Simulation summary

cubic AgCs2F6Y (Fm-3m) / HSE03 / calculated bandgap energy 4.99 eV
In2Bi (P63/mmc) / PBEsol / calculated bandgap energy 0.00 eV